Computed values

| Compound | System | Method | Remark | Relative Gibbs energy of the pre-reactive complex (25 °C, separated reactants as zero) [kJ/mol] | First transition-state free energy referenced to the reactants at infinite separation (zirconium–fluorine bond formation, 25 °C) [kJ/mol] | Gibbs free energy of the intermediate (bond intact, new non-water ligand on the metal) relative to the separated reactants at 25 °C [kJ/mol] | ΔG of TS2 vs. separated reactants (Zr–O cleavage, 25 °C) [kJ/mol] | Gibbs free energy of the product complex relative to the separated reactants at 25 °C [kJ/mol] |
|---|---|---|---|---|---|---|---|---|
| the aqueous cleavage of the Zr-O bond of Zr(OH)3-OZr(OH)3 (a cluster model of ZrO2) by F⁻ | 6 further explicit waters, etchant at 1 mol/L, a path on which the metal first binds the new group | r2SCAN-D4/SMD//B3LYP-D4 | this method missed its lab check; includes the metal's uptake of water; the metal may hold too few waters; forms with a further bridge, which can be much lower, were left out | -86.8 | -51.5 | -118.1 | -70.1 | -101.5 |